DFT results

According to MACE-MPA-0 (machine-learned potential), RuNi₂Cu in P6̄m2, No. 187 (-2.25% uniaxial strain along [1-100], other dimensions held) has an energy relative to the unstrained cell of 6.022 meV/atom and a uniaxial stress, positive in tension of -7.322 GPa.